Calculated properties

formula & symmetry & theory & result \\
\hline
monoclinic Bi$_6$F$_2$FeO$_{14}$P$_2$ & C2/c, no. 15 & r2SCAN+U & electron m* (∥ b) 0.44 m₀; electron effective mass at 4° from the a axis 0.45 m₀; electron effective mass at 4° from the normal to the ab plane 1.3 m₀ \\
monoclinic C$_{13}$H$_{21}$NO$_2$S$_2$ & P2$_1$, no. 4 & r2SCAN+rVV10 & electron occupation of the 2p subshell per nitrogen atom 3.8; N 2p-band center vs. VBM (occupied states) -4.47 eV; electron occupation of the 3p subshell per sulfur atom 3.2; S 3p-band center vs. VBM (occupied states) -3.77 eV \\